According to rev-vdW-DF2, the step in which adsorbed CH2CH(O)CCH and adsorbed O react to give adsorbed CHCCH(CH)O and adsorbed OH on Ir(100) (remark: this method missed its lab check) has an activation barrier from the separately adsorbed reactants of 1.01 eV.